| formula | case | functional | Hf-O bond length (min) [angstrom] | largest bond length d(Hf–O) [angstrom] | r(Hf_surf–O_ads) [angstrom] |
|---|---|---|---|---|---|
| HfO2(-111) (monoclinic, clean surface) | surface Hf atom (bonded to 6 O, and to O of the adsorbate; 1.3 Å below the adsorbate-free surface's top heavy atom; one of 2 alike) beside intact adsorbed Si(OEt)4, 0.76 nm⁻² coverage | r²SCAN+rVV10 | 2.03 | 2.26 | 2.24 |